When gaseous FeS2⁻ (sextet, anion of: iron disulfide) is calculated with ωB97X-D3(BJ), the E_ZPE is 0.066 eV.
We ran ωB97X-D3(BJ) on gaseous Ru(NH2)⁻ (triplet, anion of: amidoruthenium) (remark: a ground state's spin is unsure) and found that its E_ZPE is 0.629 eV.
When gaseous Al(NCO)⁻ (doublet, anion of: (isocyanato)aluminium) is calculated with ωB97X-D3(BJ) (remark: more diffuse functions might bind the anion more), the E_ZPE is 0.344 eV, the lowest harmonic vibrational frequency is 60 cm-1 and the harmonic wavenumber of the highest-frequency mode is 2310 cm-1.
When gaseous Ti(OiPr)4 (name: tetraisopropoxotitanium (TTIP)) is calculated with ωB97X-D3(BJ), the E_ZPE is 10.783 eV.
When gaseous Fe(CO)5⁻ (doublet, anion of: pentacarbonyliron) is calculated with ωB97X-D3(BJ), the E_ZPE is 1.082 eV.
When gaseous CoO(OH)2 (name: dihydroxooxocobalt) is calculated with ωB97X-D3(BJ), the E_ZPE is 0.810 eV, the lowest harmonic vibrational frequency is 181 cm-1 and the harmonic wavenumber of the highest-frequency mode is 3914 cm-1.
When gaseous MoCl(OH) (name: chloro(hydroxo)molybdenum) is calculated with ωB97X-D3(BJ), the E_ZPE is 0.376 eV.
We ran ωB97X-D3(BJ) on gaseous TeOCl2⁻ (doublet, anion of: dichlorooxotellurium) and found that its E_ZPE is 0.108 eV.
We ran ωB97X-D3(BJ) on gaseous BeF (name: beryllium monofluoride) and found that its E_ZPE is 0.076 eV and its vibrational wavenumber in the harmonic approximation is 1222 cm-1.
We ran ωB97X-D3(BJ) on gaseous Ir(EtCp)(CO)2⁻ (doublet, anion of: dicarbonyl(ethylcyclopentadienyl)iridium) and found that its E_ZPE is 4.198 eV.
We ran ωB97X-D3(BJ) on gaseous TaHF (name: fluorohydridotantalum) (remark: a ground state's spin is unsure) and found that its E_ZPE is 0.175 eV.
When gaseous TaHCl3⁻ (triplet, anion of: trichlorohydridotantalum) is calculated with ωB97X-D3(BJ), the E_ZPE is 0.223 eV, the lowest harmonic vibrational frequency is 51 cm-1 and the harmonic wavenumber of the highest-frequency mode is 1767 cm-1.
We ran ωB97X-D3(BJ) on gaseous P(OEt)2 (name: diethoxophosphorus) and found that its E_ZPE is 3.882 eV.
When gaseous ScCp3⁺ (doublet, cation of: tris(cyclopentadienyl)scandium) is calculated with ωB97X-D3(BJ), the E_ZPE is 6.961 eV.
When gaseous HfCl3(Me-amd)⁻ (doublet, anion of: trichloro(N,N'-dimethylacetamidinato)hafnium) is calculated with ωB97X-D3(BJ), the E_ZPE is 3.617 eV.
When gaseous GaMe(NiPr2) (name: (diisopropylamido)(methyl)gallium) is calculated with ωB97X-D3(BJ), the E_ZPE is 6.307 eV.
We ran ωB97X-D3(BJ) on gaseous CaI⁺ (singlet, cation of: calcium monoiodide) and found that its E_ZPE is 0.021 eV and its vibrational wavenumber in the harmonic approximation is 337 cm-1.
When gaseous Ti(NMe2)(OH) (name: (dimethylamido)(hydroxo)titanium) is calculated with ωB97X-D3(BJ), the E_ZPE is 2.557 eV.
When gaseous Hf(vinyl)4 (name: tetravinylhafnium) is calculated with ωB97X-D3(BJ), the E_ZPE is 4.464 eV.
When gaseous MnH(CO)3 (name: tricarbonylhydridomanganese) is calculated with ωB97X-D3(BJ) (remark: a ground state's spin is unsure), the E_ZPE is 0.833 eV, the lowest harmonic vibrational frequency is 47 cm-1 and the harmonic wavenumber of the highest-frequency mode is 2203 cm-1.
We ran ωB97X-D3(BJ) on gaseous Cr(CO)2 (name: dicarbonylchromium) and found that its E_ZPE is 0.391 eV, its lowest harmonic vibrational frequency is 49 cm-1 and its harmonic wavenumber of the highest-frequency mode is 2155 cm-1.
When gaseous Ir(OMe)⁺ (quartet, cation of: methoxoiridium) is calculated with ωB97X-D3(BJ), the E_ZPE is 1.113 eV, the lowest harmonic vibrational frequency is 42 cm-1 and the harmonic wavenumber of the highest-frequency mode is 3169 cm-1.
When gaseous MoF2Cl⁺ (triplet, cation of: chlorodifluoromolybdenum) is calculated with ωB97X-D3(BJ), the E_ZPE is 0.155 eV.
When gaseous OBr2⁻ (doublet, anion of: oxygen dibromide) is calculated with ωB97X-D3(BJ), the E_ZPE is 0.063 eV.
When gaseous Ru(allyl)Br(CO)2⁺ (doublet, cation of: (allyl)bromodicarbonylruthenium) is calculated with ωB97X-D3(BJ), the E_ZPE is 2.450 eV.
When gaseous Rh(iPr-amd)⁻ (quartet, anion of: (N,N'-diisopropylacetamidinato)rhodium) is calculated with ωB97X-D3(BJ) (remark: a ground state's spin is unsure), the E_ZPE is 6.615 eV.
We ran ωB97X-D3(BJ) on gaseous AlMe3(CO)⁻ (doublet, anion of: carbonyltrimethylaluminium) and found that its E_ZPE is 3.042 eV.
When gaseous CoH(CO)3⁻ (doublet, anion of: tricarbonylhydridocobalt) is calculated with ωB97X-D3(BJ), the E_ZPE is 0.830 eV, the lowest harmonic vibrational frequency is 67 cm-1 and the harmonic wavenumber of the highest-frequency mode is 2069 cm-1.
When gaseous AlH2(nBu)⁺ (doublet, cation of: butyldihydridoaluminium) is calculated with ωB97X-D3(BJ), the E_ZPE is 3.654 eV.
When gaseous Fe(O2CH)2 (name: bis(formato)iron) is calculated with ωB97X-D3(BJ), the E_ZPE is 1.288 eV.
We ran ωB97X-D3(BJ) on gaseous SnH3Cl (name: chlorotrihydridotin) and found that its E_ZPE is 0.596 eV, its lowest harmonic vibrational frequency is 385 cm-1 and its harmonic wavenumber of the highest-frequency mode is 2020 cm-1.
We ran ωB97X-D3(BJ) on gaseous NiO(OH) (name: hydroxooxonickel) and found that its E_ZPE is 0.383 eV.